Calculated properties

ωB97M-V/SMD//B3LYP-D4 with no outer waters run on aqueous [Ti(H2PO2)(OH)3(H2O)2], distorted octahedral, singlet, ligand bound by 1 O; ligand, in any protonation state: hypophosphite finished: Ti–O(ligand) Wiberg bond index = 0.50, smallest Wiberg bond order among the Ti–OH bonds = 0.95, max. WBI(Ti–OH) = 1.00, Ti–Ow Wiberg bond index (min) = 0.22, WBI_max(Ti–OH₂) = 0.26